First-principles data

| Formula | Symmetry | Case | Functional | Lowest optical phonon at the zone centre (negative if imaginary) [cm⁻¹] |
|---|---|---|---|---|
| CH6BF4N3 | R3m | under 3 GPa | PBEsol+D3(BJ) | 78.56 |